Calculated properties

DFT (r2SCAN) gives Ra2PtGa (No. 160) an enthalpy of formation of -0.61 eV/atom.
PBEsol, quasi-harmonic to first order gives Ti5ZnBi3 (No. 193) a mean linear thermal expansivity at 300 K calculated with the PBEsol functional of 11.8 ppm/K, an average linear thermal expansion coefficient from 300 to 1000 K calculated with PBEsol of 12.5 ppm/K, a GGA-PBEsol mean Grüneisen coefficient at 300 K of 1.81 and a (∂P/∂T)_V at 300 K from PBEsol of 3.88 MPa/K.